Computed values

CrF3 (space group R-3c)
functional: r2SCAN+U
mean Bader charge (Cr): 2.11 e
mean Bader charge (F): -0.70 e

Fe3RuV4 (space group P4/mmm)
functional: r²SCAN
wavelength (dip in reflectance): 630 nm
reflectance (dip in reflectance): 51 %

CuPt6Rh (space group P4/mmm)
functional: r²SCAN
resistivity times mean free path along worst axis: 8.97 ×10⁻¹⁶ Ω m²
spin polarisation of current: 16 %

KPuS3Sn (space group P2_1/m)
functional: r2SCAN+rVV10
hole mass within layers: 1.3 m_e
hole density of states mass: 2.7 m_e
effective density of valence states at 300 K: 1.1e+20 per cm³
distance to the next valence band of its spin: 0.16 eV
distance to the valence top of the other spin: 0.88 eV